According to HSE06, sodium azide (R-3m, no. 166) (initial structure: R3m) has a calculated min. direct gap of 5.895 eV and a relative total energy (R-3m phase taken as zero) of -0.18 meV atom⁻¹. At the rVV10 level, WVS3Te (P3m1, no. 156) shows a net magnetic moment μ of 0.13 μB/atom. According to HSE06, Cd4SnSe5 (I4/mmm, no. 139) (uniaxially strained by +1% along [110]) has a calculated energy band gap of 0.00 eV. At the HSE06 level, InGa5P6 (P31m) (on the lattice of InGa5As6) shows a calculated energy band gap of 1.51 eV. According to LDA, RuRh (Pmma, no. 51) has an electronic DOS in a window of about ±0.2 eV centered on the Fermi energy of 1.081 states/eV per atom and a ⟨vF⟩ of 4.217 10⁵ m/s. According to r²SCAN, SnCdS2 (P3m1, no. 156) (constrained to the SnHgS2 lattice) has an electronic DOS in a window of about ±0.2 eV centered on the Fermi energy of 0.249 states/eV per atom. According to PBEsol, Mn3Co4Ge2 (P-3m1, no. 164) has a volume of 11.3 Å³ per atom. At the PBEsol level, NbTiN (P4/nmm, no. 129) shows a bulk modulus B of 214 GPa. According to PBEsol, CaY2Ag2Au (I4mm) has a volume of 23.1 Å³ per atom. According to HSE06, Fr2K6Te3Se (Fmm2, no. 42) (constrained to the Fr2Rb6Te3Se lattice) has a calculated min. direct gap of 2.348 eV. At the HISS level, W5Mo3 (P-4m2, no. 115) shows a volume of 15.8 Å³ per atom. At the SevenNet-0 (machine-learned potential) level, SrCa2O3 (Immm, no. 71) shows a Hill shear modulus of 30.53 GPa, a Young's modulus (Voigt–Reuss–Hill average) of 81.22 GPa, a polycrystalline Poisson's ratio ν (Hill average) of 0.330, a longitudinal wave velocity of the polycrystalline aggregate of 5.722 km s⁻¹, a transverse wave speed cT in a polycrystalline solid of 2.881 km s⁻¹ and a Debye temperature (elastic) of 379.8 K. At the SOGGA level, Y5Pb2O12 (C2/m, no. 12) shows an electronic DOS in a window of about ±0.4 eV centered on the Fermi energy of 0.750 states/eV per atom. According to SevenNet-l3i5 (machine-learned potential), Y2Cu2GeSn (P-6m2) has a stiffness matrix element C44 of 40.49 GPa, a polycrystalline Poisson's ratio ν (Hill average) of 0.298, a longitudinal wave velocity of the polycrystalline aggregate of 4.376 km s⁻¹, a transverse wave speed cT in a polycrystalline solid of 2.346 km s⁻¹ and a Debye temperature (elastic) of 284.4 K. According to r2SCAN+D3(BJ), BSeF (P3m1) (remark: doubtful: two programs disagree under rev-vdW-DF2) has a lattice parameter c of 5.082 Å. At the MS0 level, MgPd2Cu (Fm-3m, no. 225) shows an electronic DOS in a window of about ±0.2 eV centered on the Fermi energy of 0.178 states/eV per atom and a ⟨vF⟩ of 9.491 10⁵ m/s.